Formula & Space group & Method & Result & expt. \\
\hline
CsK2Cu3P2 & R-3m & HSE06 & theoretical bandgap energy 1.99 eV & - \\
CsCu3TiS4 & C2221 & r²SCAN+rVV10 & net magnetization 0.00 Bohr magnetons per atom & - \\
Ti2AgN & P63/mmc & r²SCAN & volumetric mass density 6.68 g/cm³; E_compound − E_competing phases 76 meV per atom; cohesive energy 5.27 eV per atom; electronic DOS g(EF) 0.30 per eV per atom & - \\
Na2CdO2 & Cc & HSE06 & net magnetization 0.00 Bohr magnetons per atom & - \\
Y3MgH4 & P4/mmm & r²SCAN & enthalpy of formation -0.61 eV per atom & - \\
Fr4Sb2S5 & Cm & r²SCAN+rVV10 & net magnetization 0.00 Bohr magnetons per atom & - \\
Sr3Rh2O7 & I4/mmm & r²SCAN & volumetric mass density 6.16 g/cm³; E_compound − E_competing phases 36 meV per atom; cohesive energy 5.04 eV per atom; electronic DOS g(EF) 0.39 per eV per atom & - \\
CeRh2Ag & P4/mmm & GGA-PBE & volumetric mass density 10.47 g/cm³; E_compound − E_competing phases 16 meV per atom; cohesive energy 5.10 eV per atom; electronic DOS g(EF) 0.72 per eV per atom & - \\
dipotassium ferrate & Pnma & r²SCAN+U & enthalpy of formation -1.40 eV per atom & formation enthalpy -1027 kJ/mol \\
NiZnGe & Cmce & r²SCAN & volumetric mass density 7.56 g/cm³; E_compound − E_competing phases 153 meV per atom; cohesive energy 3.39 eV per atom; electronic DOS g(EF) 0.48 per eV per atom & - \\
Li2NiFeO4 & P-1 & r²SCAN & largest atomic magnetic moment 3.86 μ_B; μ_0M_s 0.00 T; energy change from FM to the most stable non-FM ordering -26.9 meV per magnetic atom & - \\
Ni5Be3 & P4/mmm & r²SCAN & net magnetization 0.06 Bohr magnetons per atom & - \\